First-principles data

* threefold vacancy beside Ti and Y in HfO2 at Δμ(O) = −3 eV: r²SCAN (Freysoldt) first-electron trap depth 1.67 eV, lattice relaxation energy for the first electron 1.03 eV, effective correlation energy U_eff 0.447 eV, binding energy (BE) 1.35 eV